amorphous 1:2:1 indium-gallium-zinc oxide, O atom (bonded to 2 Ga and 1 Zn; to 2 Ga and 2 Zn without the defect; 2.98 Å from the defect) at interstitial H (charge -1; as H on metal; nearest metals Zn at 1.6 Å, Zn at 1.8 Å, Zn at 2.9 Å, In at 3.3 Å and Ga at 3.5 Å)
functional: r2SCAN meta-GGA
remark: such values missed their lab check; a learned potential made the glass; usually not the lowest form at this charge; includes a lasting rearrangement of the glass
¹⁷O C_Q: 5.01 MHz
electric-field-gradient (EFG) asymmetry η: 0.06

amorphous ternary oxide containing indium and gallium in a mole ratio of 1 to 5, O atom (bonded to 3 Ga at 1.86 to 1.91 Å) (the higher in coupling of 2 such), undefected host, quenched structure no. 8
functional: LAK on r²SCAN geometries
remark: such values missed their lab check; a learned potential made the glass
¹⁷O C_Q: 6.02 MHz

amorphous 1:3:6 indium-gallium-zinc oxide, O atom (bonded to 1 Ga and 2 Zn; 3.53 Å from the defect) at an O vacancy holding one H (charge -1; as H on metal; the missing O was bonded to 1 Ga and 3 Zn; nearest metals Zn at 1.9 Å, Zn at 2.0 Å, Ga at 2.1 Å, Zn at 2.7 Å and Ga at 2.8 Å)
functional: LAK on r²SCAN geometries
remark: such values missed their lab check; a learned potential made the glass; metals trap two of the electrons, and in HSE06 such forms are almost never as stable as charge +1
¹⁷O C_Q: 4.53 MHz

amorphous Ga-Zn oxide (Ga:Zn = 5:1), O atom (bonded to 2 Ga; to 3 Ga without the defect; 3.48 Å from the defect) at interstitial H (charge -1; as a hydroxyl; nearest metals Zn at 2.3 Å, Ga at 2.3 Å, Ga at 2.4 Å, Ga at 2.7 Å and Ga at 3.0 Å)
functional: r2SCAN meta-GGA
remark: such values missed their lab check; a learned potential made the glass; metals trap two of the electrons; includes a lasting rearrangement of the glass
¹⁷O C_Q: -5.69 MHz
electric-field-gradient (EFG) asymmetry η: 0.81

amorphous 1:4:1 indium-gallium-zinc oxide, O atom (bonded to 1 In and 2 Ga; 2.77 Å from the defect) at an O vacancy holding one H (charge +1; as H on metal; the missing O was bonded to 1 In, 1 Ga and 1 Zn; nearest metals Ga at 2.1 Å, Zn at 2.1 Å, In at 2.7 Å, Ga at 2.7 Å and Zn at 3.1 Å)
functional: HSE06 on r²SCAN geometries
remark: such values missed their lab check; a learned potential made the glass
¹⁷O C_Q: 5.64 MHz

amorphous Ga-Zn oxide (Ga:Zn = 2:1), O atom (bonded to 3 Ga; 2.95 Å from the defect) at an O vacancy holding one H (charge -1; as H on metal; the missing O was bonded to 2 Ga and 1 Zn; nearest metals Ga at 1.8 Å, Ga at 1.9 Å, Ga at 3.1 Å, Ga at 3.1 Å and Zn at 3.3 Å)
functional: LAK on r²SCAN geometries
remark: such values missed their lab check; a learned potential made the glass; metals trap two of the electrons
¹⁷O C_Q: 4.30 MHz

amorphous In-Ga oxide (In:Ga = 1:1), O atom (bonded to 1 In and 2 Ga; 2.63 Å from the defect) at interstitial H (charge -1; as H on metal; nearest metals Ga at 1.5 Å, In at 2.3 Å, Ga at 3.2 Å, In at 3.3 Å and Ga at 3.3 Å)
functional: r2SCAN meta-GGA
remark: such values missed their lab check; a learned potential made the glass; usually not the lowest form at this charge
¹⁷O C_Q: 4.18 MHz
electric-field-gradient (EFG) asymmetry η: 0.36

amorphous 3:1:1 indium-gallium-zinc oxide, O atom (bonded to 2 In, 1 Ga and 1 Zn at 1.87 to 2.45 Å), undefected host, quenched structure no. 8
functional: r²SCAN with semicore states
remark: such values missed their lab check; a learned potential made the glass
¹⁷O C_Q: -4.15 MHz